Crystal, Functional, Result
Fm-3m Cu(111) on P63/mmc Ti2AlC(0001), r2SCAN+rVV10, work of separation (WoS) 4.23 J m⁻²; shortest distance across the interface 2.44 Å; work function difference (Cu minus Ti2AlC) 0.0828 eV
"P-3m1 Ti2O(0001) with an I4_1/amd Sn(101) overlayer, lattice match 2", r2SCAN+rVV10, work of separation (WoS) 2.93 J m⁻²; shortest distance across the interface 2.79 Å; work function difference (Sn minus Ti2O) -0.637 eV
"Cc Ga2Se3(010) on top of Fd-3m Si(110), lattice match 2", r2SCAN+rVV10 with HSE06 band edges, band offset VBM(Ga2Se3) − VBM(Si) -1.04 eV; band offset CBM(Ga2Se3) − CBM(Si) -0.0959 eV
Pm-3m BaSnO3(100) with a Pmmm KAuO2(010) overlayer, r2SCAN+rVV10, work of separation (WoS) 0.632 J m⁻²; shortest distance across the interface 2.81 Å; interfacial dipole shift -1.81 eV
Pca2_1 ZrO2(100) with a Fm-3m BaTe(100) overlayer, r2SCAN+rVV10, work of separation (WoS) 0.787 J m⁻²; shortest distance across the interface 2.81 Å; interfacial dipole shift -0.794 eV
I-42d CuGaS2(101) on top of P6_3/mmc MoTe2(0001), r2SCAN+rVV10 with HSE06 band edges, band offset VBM(CuGaS2) − VBM(MoTe2) -0.256 eV; band offset CBM(CuGaS2) − CBM(MoTe2) 0.720 eV
Fd-3m ScNi2(110) on Pm-3m ZrRh3(110), r2SCAN+rVV10, work of separation (WoS) 5.01 J m⁻²; shortest distance across the interface 2.41 Å; work function difference (ScNi2 minus ZrRh3) -0.212 eV
Cm ScAl3N4(010) [wurtzite (11-20)] on top of Pnna SnWO4(010), r2SCAN+rVV10 with HSE06 band edges, band offset VBM(ScAl3N4) − VBM(SnWO4) 0.00891 eV; band offset CBM(ScAl3N4) − CBM(SnWO4) 3.27 eV
junction between AlP0.0625Sb0.9375 and GaSb grown on GaSb(001), HSE06 + SOC, band offset CBM(GaSb) − CBM(AlP0.0625Sb0.9375) -0.402 eV; band offset VBM(AlP0.0625Sb0.9375) − VBM(GaSb) -0.500 eV; calculated band gap of AlP0.0625Sb0.9375 1.49 eV; calculated band gap of GaSb 0.589 eV
P4_2/mnm MnF2(100) on top of Pnma Ca3SiO(001), r2SCAN+rVV10 with HSE06 band edges, band offset VBM(MnF2) − VBM(Ca3SiO) -3.15 eV; band offset CBM(MnF2) − CBM(Ca3SiO) 1.11 eV
P4/nmm BiOI(001) on top of Pmc2_1 AlInN2(100) [wurtzite (11-20)], r2SCAN+rVV10 with HSE06 band edges, band offset VBM(BiOI) − VBM(AlInN2) -1.12 eV; band offset CBM(BiOI) − CBM(AlInN2) -1.62 eV
YSi/AlAs(110) Schottky junction, DFT (r2SCAN), interfacial energy -0.387 J m⁻²